{"formula": "tetragonal MoNiPt14 intermetallic", "sg": "P4/mmm", "xc": "r²SCAN", "unsigned on-site spin magnetic moment (Ni, w/ SOC) [μ_B]": 1.11}
{"formula": "Cs2RbTl3Br6", "sg": "C2/m", "xc": "r2SCAN+rVV10", "distance between the nearest thallium and bromine atoms [angstrom]": 3.29, "distance between the nearest rubidium and bromine atoms [angstrom]": 3.40, "distance between the nearest cesium and bromine atoms [angstrom]": 3.54}
{"formula": "monoclinic cobalt nickel antimonide CoNiSb4", "sg": "P2/m", "xc": "r²SCAN", "distance between the nearest cobalt and antimony atoms [angstrom]": 2.51, "distance between the nearest nickel and antimony atoms [angstrom]": 2.56}
{"formula": "orthorhombic Sc3Ni2Ga7 intermetallic", "sg": "Cmmm", "xc": "r²SCAN", "average QTAIM charge of Sc [e]": 1.54, "average QTAIM charge of Ni [e]": -0.88, "average QTAIM charge of Ga [e]": -0.41}
{"formula": "CaRh3O6", "sg": "P21/m", "xc": "r²SCAN", "volume [Å³ per atom]": 11.1}
{"formula": "hexagonal Ba4NiRh2Zn intermetallic", "sg": "P-6m2", "xc": "r2SCAN+rVV10", "volume [Å³ per atom]": 34.5}
{"formula": "NaAgNpS3", "sg": "P21/m", "xc": "r²SCAN", "electron DOS mass mde [mₑ]": 13, "conduction band effective density of states Nc at 300 K [per cm³]": 1.2e+21, "splitting between the lowest CB and the next like-spin CB [eV]": 0.00, "hole effective mass [mₑ]": 3.0, "hole DOS effective mass [mₑ]": 6.6, "valence band effective density of states Nv at 300 K [per cm³]": 4.3e+20}
{"formula": "monoclinic platinum ruthenium oxide PtRuO4", "sg": "P2_1/c", "xc": "r²SCAN", "electron DOS mass mde [mₑ]": 0.76, "conduction band effective density of states Nc at 300 K [per cm³]": 1.7e+19, "splitting between the lowest CB and the next like-spin CB [eV]": 0.17, "hole effective mass [mₑ]": 2.8, "hole DOS effective mass [mₑ]": 4.4, "valence band effective density of states Nv at 300 K [per cm³]": 2.3e+20}